crystal  space group  system  theory  remark  result
orthorhombic Al6TiNi3Pt2  Amm2, orthorhombic  +0.75% uniaxial strain along [100]  SevenNet-0 (machine-learned potential)  doubtful: it relaxed to a cell whose proportions differ from the given one's by over 8%  energy relative to the unstrained cell 0.192 meV/atom; uniaxial stress, positive in tension 0.580 GPa
orthorhombic AgCo7  Fmm2, orthorhombic  +1% biaxial strain in the (001) plane  MACE-MPA-0 (machine-learned potential)  -  energy relative to the unstrained cell 2.189 meV/atom; mean in-plane stress, positive in tension 2.923 GPa
orthorhombic AlGaPAs  Pmm2, orthorhombic  -2% biaxial strain in the (001) plane  PET-MAD-S 1.6 (machine-learned potential)  -  energy relative to the unstrained cell 6.517 meV/atom; mean in-plane stress, positive in tension -2.455 GPa
trigonal Al6Cu2MoNb3  P3m1, trigonal  +1.5% shear strain between [11-20] and [0001]  SevenNet-0 (machine-learned potential)  -  energy relative to the unstrained cell 0.415 meV/atom; shear stress 0.594 GPa